Computed values

Calculations on CaN2 (No. 139) with PBEsol yield a V/N of 12 Å^3/atom.
Calculations on Hf4Ni3As8 (No. 115) with PBE yield a unit-cell parameter a of 3.820 Å and a lattice parameter c of 17.43 Å.
With PBE+D3(BJ), we obtain for Ti2Pt3Se10 (No. 164) (+1.2% biaxial strain in the (0001) plane) a theoretical band gap of 0.0 eV.
Calculations on Zn3Bi2 (Pn-3m) with PET-OMAD-S (machine-learned potential) yield a formation energy of 0.3 eV/atom.
With PBE, we obtain for PdCo2 (No. 187) a ρ of 9.869 g/cm3, a mean nearest-neighbour distance of 2.518 Å, a unit-cell parameter a of 2.638 Å, a lattice parameter c of 25.04 Å and an average Pd-site bond length (12 nearest neighbors) of 2.649 Å.
With PBE, we obtain for Sr2AlTaO6 (No. 123) (+1% biaxial strain in the (001) plane) a theoretical band gap of 1.1 eV.
With PBE, we obtain for V6Co6B (No. 227) a unit-cell parameter a of 10.63 Å.
Calculations on β-LaSc3B4O12 (R32) with WC yield a theoretical minimum direct energy gap of 4.315 eV.
With PBE, we obtain for TaSiC2 (No. 160) a density of states within about 0.2 eV of the Fermi energy of 0.387 states/eV per atom and an average v_F of 3.658 10⁵ m/s.
With PET-OMat-S (machine-learned potential), we obtain for Na9Pb4 (No. 63) a V/N of 31 Å^3/atom.
Calculations on ZnFeF5 (No. 2) with PBE+U yield a largest atomic spin magnetic moment of 4.430 μ_B.
Calculations on ordered MoSe0.75S1.25 (No. 8) (-3.6% biaxial strain in the (100) plane) with HSE06@PBE yield a theoretical band gap of 1.5 eV.
With PBEsol, we obtain for ordered HgS0.25Se0.75 (No. 6) (remark: doubtful) a G_H of 13.71 GPa, an E_Hill of 37.85 GPa, a polycrystalline Poisson's ratio ν (Hill average) of 0.380, a longitudinal sound speed in the polycrystalline material of 2.998 km/s, an isotropic aggregate V_S of 1.317 km/s and a Debye temperature from elastic constants of 145.6 K.
With LDA, we obtain for a sheet of Sn2GeS6 (on the lattice of Sn2GeSe6) an IP of 7.0 eV.
Calculations on ordered AlP0.5Sb0.5 (No. 115) with PBEsol yield a bulk modulus of 67 GPa.
With PBE, we obtain for a sheet of TiSnS4 (+2.4% biaxial strain in its plane) an IP of 6.6 eV.
With PBEsol, we obtain for Mg3CdGe2Si2N8 (P1) (on the lattice of Mg3ZnGe2Si2N8) an electron band mass of 0.30 m_0.
Calculations on Pt3In2 (No. 194) (-2.25% uniaxial strain along [0001]) with PET-OMAD-S (machine-learned potential) yield an E_strain of 4.935 meV per atom and a σ (uniaxial, tension positive) of -3.954 GPa.
Calculations on Fe2PtPdNi4 (No. 47) with PET-OMat-S (machine-learned potential) yield a formation energy of -0.1 eV/atom.
As measured, unstrained GaN (wurtzite, P63mc) has a band gap of 3.39 eV (298 K). Calculations on wurtzite GaN (P63mc) (on the lattice of AlN) with B3LYP yield a theoretical minimum direct energy gap of 4.144 eV.
Calculations on CoAgAl2 (No. 123) with PBEsol yield a C12 of 82.39 GPa, a C13 of 115.9 GPa, a C33 of 148.6 GPa, a C44 of 76.09 GPa, a largest atomic spin magnetic moment of 0.530 μ_B and a polycrystalline Poisson's ratio ν (Hill average) of 0.306.
Calculations on Ta2CN (No. 156) (-3% biaxial strain in the (0001) plane) with PBE yield a V/N of 13 Å^3/atom.
Calculations on MgPd6Au (No. 123) (+3% biaxial strain in the (110) plane) with PBEsol yield a unit-cell parameter a of 3.923 Å, a lattice parameter c of 8.083 Å, a ρ of 11.50 g/cm3, a mean nearest-neighbour distance of 2.698 Å, a shortest center-to-vertex distance in the Pd coordination polyhedron of 2.698 Å and a longest Pd bond length in the first coordination shell of 2.847 Å.
Calculations on a sheet of HfZrS4 (+3% biaxial strain in its plane) with PBE yield an E_vac − E_CBM of 5.1 eV.
Calculations on ordered Mg0.5Zn0.5O (No. 8) with MACE-MPA-0 (machine-learned potential) yield a V/N of 12 Å^3/atom.
Calculations on ordered MgSn0.5Ge0.5O3 (No. 146) (+1% biaxial strain in the (0001) plane, other dimensions held) with PBE yield a mean nearest-neighbour distance of 1.990 Å, a shortest center-to-vertex distance in the Mg coordination polyhedron of 2.051 Å and a longest Mg bond length in the first coordination shell of 2.268 Å.
With PBE, we obtain for GeSiCSn (No. 8) a shortest center-to-vertex distance in the Si coordination polyhedron of 1.923 Å and a longest Si bond length in the first coordination shell of 2.050 Å.
Calculations on Zr2V3Pb4 (No. 193) with PBE yield a V/N of 21 Å^3/atom.
With PBEsol, we obtain for HfMoN2 (No. 187) (+1% biaxial strain in the (11-20) plane) a unit-cell parameter a of 2.995 Å, a lattice parameter c of 5.566 Å, a ρ of 11.73 g/cm3, a mean nearest-neighbour distance of 2.182 Å, a shortest center-to-vertex distance in the Hf coordination polyhedron of 2.264 Å and a longest Hf bond length in the first coordination shell of 2.271 Å.
With MACE-MPA-0 (machine-learned potential), we obtain for PbZrO3 (No. 99) (+1.5% biaxial strain in the (001) plane, other dimensions held) an E_strain of 6.163 meV per atom and a half-trace of the in-plane stress tensor (compression negative) of 4.181 GPa.
Calculations on ordered PdNiGe0.5Si1.5 (No. 6) (-0.75% biaxial strain in the (010) plane) with LDA yield a V/N of 13 Å^3/atom.
Calculations on TaNbO5 (No. 6) (+2% uniaxial strain along [001], other dimensions held) with PBEsol yield a theoretical band gap of 2.0 eV.